First-principles data

Sr8Ga16S31 [P1] | DFT-r2SCAN | volume: 23.9 Å³ per atom
Hf2ZrZnN [Cmcm] | DFT-r2SCAN | principal EFG component Vzz at the N site: 0.45 ×10²¹ V/m² | asymmetry parameter of the electric field gradient at N: 0.89 | size of the N NMR quadrupolar coupling CQ: 0.221 MHz | highest pure quadrupole resonance frequency of nitrogen: 0.215 MHz
Sc2PdPt2Zn [Ibam] | DFT-r2SCAN | Sc 3d partial density of states at the Fermi level per eV per Sc atom: 0.57 | Pd 4d partial density of states at the Fermi level per eV per Pd atom: 0.19 | Pt 5d partial density of states at the Fermi level per eV per Pt atom: 0.13 | Zn 3d partial density of states at the Fermi level per eV per Zn atom: 0.007
CsAgMnCl6 [P312] | r2SCAN+U+rVV10 | volume: 31.3 Å³ per atom
RbMnSbI6 [P312] | r2SCAN+U+rVV10 shifted to the HSE06 gap | absorption threshold for vertical transitions at α = 1 μm⁻¹: 3.08 eV | calculated onset–gap separation (E_onset − E_gap): 0.01 eV | absorption threshold for vertical transitions at α = 10 μm⁻¹: 3.18 eV | linear absorption coefficient (direct transitions, 589 nm): 0.00 per μm | theoretical maximum power conversion efficiency of a 0.5 μm thick solar cell from direct absorption: 3.7 %
CaFe2(PO4)2 [C2/c] | r2SCAN+U | energy separation between the spin-up and spin-down valence band maxima: 0.04 eV | opposite-spin CBM relative to the overall CBM: 0.12 eV
NbMoS4 [Pm] | r2SCAN+rVV10 | electron band mass: 1.10 m_0
Sr2BiIn3O8 [R3m] | DFT-r2SCAN | n(Bi 6s) per atom summed over filled states: 1.7 | occupied Bi 6s band center relative to the valence band maximum: -8.71 eV | n(Bi 6p) per atom summed over filled states: 1.5 | occupied Bi 6p band center relative to the valence band maximum: -3.43 eV | n(In 5s) per atom summed over filled states: 0.6 | occupied In 5s band center relative to the valence band maximum: -4.65 eV
K2ZnSiO4 [Pca21] | DFT-r2SCAN | E_hull: 0.0 meV per atom | cohesive energy: 4.74 eV atom⁻¹ | density: 3.41 g/cm³
Ru2TiSi [P4/mmm] | DFT-r2SCAN | lightness in the CIE L*a*b* color space: 77 | a*: 0.00 | CIELAB yellow-blue coordinate b*: -2 | CIELAB chroma C*: 2
C11H10BrNO2 [P21] | r2SCAN+rVV10 | average Bader charge of C: 0.29 e | average Bader charge of H: 0.07 e | average Bader charge of O: -1.21 e | average Bader charge of N: -1.28 e | average Bader charge of Br: -0.19 e
ZrNi3As2 [C2/m] | DFT-r2SCAN | n(As 4p) per atom summed over filled states: 3.8 | barycentre of the filled part of the As 4p band referenced to the Fermi energy: -5.22 eV